First-principles data

Q: What does HSE06 give for the monoclinic Au (110) surface in C2/m (thickness t = 9.9 Å)?
A: The density of electronic states g(E) within roughly 0.4 eV on either side of the Fermi level is 0.270 states/eV per atom.

Task: estimate the MACE-MPA-0 (machine-learned potential) result for a neutral scandium-on-strontium antisite in monoclinic Sr2ScTiO6 in C2/m (30-atom simulation cell, with respect to the elemental phases).
Answer: defect formation energy -2.7 eV